With DFT-r2SCAN, we obtain for a neutral O vacancy in PtTiO4 (Cmmm, #65) (O-rich growth conditions) a formation energy of 2.73 eV.
With r2SCAN+rVV10, we obtain for a neutral S vacancy in Li7BiS2 (I4_1md, #109) (S-rich growth conditions) a formation energy of 4.80 eV.
With DFT-r2SCAN, we obtain for a neutral N vacancy in La2WMoN6 (C2, #5) (N-rich growth conditions) a formation energy of 2.66 eV.
Calculations on a neutral O vacancy in SrBe4SnO7 (F-43m, #216) (O-rich growth conditions) with r2SCAN+rVV10 yield a formation energy of 5.88 eV.
With DFT-r2SCAN, we obtain for a neutral O vacancy in LiAg3Ta4O12 (R3c, #161) (O-rich growth conditions) a formation energy of 4.93 eV.
With DFT-r2SCAN, we obtain for a neutral Fe vacancy in Fe2NiPt2Cu (Fdd2, #43) (Fe-rich growth conditions) a formation energy of 1.78 eV.
With DFT-r2SCAN, we obtain for a neutral O vacancy in ilmenite-type calcium stannate (O-rich growth conditions) a formation energy of 4.76 eV.
Calculations on a neutral Te vacancy in Sr12Ca4BiAs3Te10 (R3m) (Te-rich) with r2SCAN+rVV10 yield a formation energy of 4.67 eV.
With DFT-r2SCAN, we obtain for a neutral Sc vacancy in Sc2Se2S (C2/m, #12) (Sc-rich growth conditions) a formation energy of 7.48 eV.
Calculations on a neutral O vacancy in strontium nickelate (C2/m, #12) (O-rich growth conditions) with r2SCAN+U yield a formation energy of 0.16 eV.
With r2SCAN+rVV10, we obtain for a neutral Se vacancy in AlGeSe (R-3m, #166) (Se-rich growth conditions) a formation energy of 4.13 eV.
With DFT-r2SCAN, we obtain for a neutral Cd vacancy in Cs2Cd3S4 (Ibam, #72) (Cd-rich growth conditions) a formation energy of 3.12 eV.
With r2SCAN+rVV10, we obtain for a neutral Mo vacancy in Zn2Pd2W3MoS16 (Cmm2, #35) (Mo-rich growth conditions) a formation energy of 3.19 eV.
With DFT-r2SCAN, we obtain for a neutral Cu vacancy in Hf3Pt2CuIn2Sb (I-4m2, #119) (Cu-rich growth conditions) a formation energy of 2.55 eV.
With DFT-r2SCAN, we obtain for a neutral Se vacancy in Ba9As2Se6 (Cmcm, #63) (Se-rich growth conditions) a formation energy of 4.82 eV.
Calculations on a neutral O vacancy in nickel tungstate (P2/c, #13) (O-rich growth conditions) with r2SCAN+U yield a formation energy of 5.33 eV.